Calculated properties

A neutral Mg vacancy (site 1 of 2) in Mg3Zn2O5 (R-3m) (40-atom cell) was studied in r2SCAN, where its maximum local spin moment equals 0.220 Bohr magnetons. Within PBEsol, antimony incorporated on the platinum sublattice (Sb_{Pt}) in PtSeTe (P3m1, trigonal) (25% Sb-doped) is found to have a lattice constant a of 3.961 angstrom, a c of 5.121 angstrom, an average of the 6 shortest interatomic distances from the doping site of 2.849 angstrom and a per-atom volume change ΔV/V_0 of 6.396 %. Within PBEsol, the (11-20) surface plane of Sn2GeSi (R3m, rhombohedral) (film thickness: 8.7 Å, termination: H) is found to have an electron affinity (EA) of 3.75 eV. Gallium incorporated on the tin sublattice (Ga_{Sn}) (site 3 of 3) in CuSn3O4 (P4mm, tetragonal) (1/12 substitution) was studied in LDA, where its density of states within about 0.4 eV of the Fermi energy equals 0.135 states/eV per atom. Within PBEsol, the (101) surface of RuNiSi4 (P4/mmm) (6.4 Å film) is found to have a density of states within about 0.2 eV of the Fermi energy of 0.410 states/eV per atom. Within HSE06, Si substituting for N in ScGaN2 (R-3m) (1 in 14) (remark: doubtful) is found to have a net magnetic moment of the simulation cell (spin only) of 0.000 Bohr magnetons and a maximum local spin moment of 0.000 Bohr magnetons. Within RPBE, InAl2GaAs2Sb2 (Pm, monoclinic) (remark: doubtful: it includes the strain energy of another functional's geometry) is found to have an alloy formation enthalpy from the Pm parent compounds InGa3As2Sb2 and InAl3As2Sb2 of 0.011 meV/atom. The (11-20) surface plane of VN (P63/mmc, hexagonal) (d_slab = 6.9 Å) was studied in PBE, where its E_surf equals 2.77 J m⁻².